Simulation summary

- Zr2FeCo3 (P63/mmc): r²SCAN+SOC zirconium orbital moment m_orb for S ∥ c -0.007 μ_B, Zr orbital moment for magnetization along [120] -0.009 μ_B, Fe orbital moment for magnetization along [120] 0.048 μ_B
- Y2RuIrGe2 (Pmc21): r2SCAN unsigned quadrupole coupling constant (QCC) of Ir 165 MHz, highest Ir NQR frequency 83.8 MHz
- Ge2TeSe (R3m), selenium on the germanium site, Wyckoff position 3a (0, 0, 0.17): HSE06 (remark: further charges may be stable) (0/2−) CTL above the VBM 0.10 eV, (0/2−) CTL below the CBM 0.36 eV, (2−/4−) CTL above the VBM 0.33 eV, (2−/4−) CTL below the CBM 0.12 eV
- Ti3O3N2 (Cmcm), nitrogen on the oxygen site, 4c site (0, 0.75, 0.25), in equilibrium with the host's decomposition products: r²SCAN with HSE06 band edges formation energy with the Fermi level at midgap 0.70 eV
- Bi3SbO7 (P-1), tungsten substitutional on antimony, Wyckoff position 1a (0, 0, 0): DD-RSH-CAM (+/0) CTL above the VBM 3.07 eV, donor ionization energy (+/0) 1.11 eV, acceptor ionization energy (0/−) 3.72 eV, (0/−) CTL below the CBM 0.46 eV
- Cs4Pr6OsI13 (C2/m): r²SCAN+rVV10 nearest-neighbour Pr–Os distance 2.74 Å, nearest-neighbour Pr–I distance 3.22 Å, nearest-neighbour Cs–I distance 3.88 Å
- Ni5Sb2 (C2/m): r2SCAN energy of the lowest-lying plasmon 17.03 eV
- Ti4MnIr (P4/mmm): r2SCAN unsigned quadrupole coupling constant (QCC) of Ir 247 MHz, highest Ir NQR frequency 123 MHz